SnS-type GeSe monolayer, at -2% biaxial strain, in a form with no polar shift, on the polar form's lattice by r2SCAN meta-GGA (remark: not checked against measurements; the gap closes away from the polar form, so it's sensitive to the k-mesh) → energy referenced to the polar state 625.62 meV per 4-atom cell
an SnS-type monolayer of SnS, at +2% biaxial strain, in a form with the polar displacement turned along the zigzag axis, on the polar form's lattice by DFT-LDA (remark: not checked against measurements) → energy referenced to the polar state 3.15 meV per 4-atom cell
an SnS-type monolayer of SnTe, at +1% biaxial strain, in a form with no polar shift, on the polar form's lattice by DFT (PBEsol) (remark: not checked against measurements; it has no polar well) → energy referenced to the polar state 0.04 meV per 4-atom cell
SnS-type GeS monolayer, at -2% biaxial strain, in a form with no polar shift, on the polar form's lattice by HSE06 on r2SCAN+rVV10 geometries (remark: not checked against measurements) → energy referenced to the polar state 735.14 meV per 4-atom cell
SnS-type SnSe monolayer, at -2% biaxial strain, in a form with the polar displacement turned along the zigzag axis, on the polar form's lattice by r2SCAN meta-GGA (remark: not checked against measurements) → energy referenced to the polar state 92.60 meV per 4-atom cell